Simulation summary

| crystal | space group | case | theory | result |
|---|---|---|---|---|
| LuS₂ | P4/nmm | - | PBEsol | ρ_calc 7.327 g/cm³; ⟨d_NN⟩ 2.720 Å; cell parameter a 3.748 Å; cell parameter along the c axis 7.716 Å; average nearest-neighbor distance at the 9-coordinate Lu site 2.782 Å |
| MgZn₂O₃ | P3m1 | 33% unlike-species pairs, P3m1 ordering | PBE | ρ_calc 4.560 g/cm³; ⟨d_NN⟩ 1.997 Å; cell parameter a 3.295 Å; cell parameter along the c axis 15.73 Å |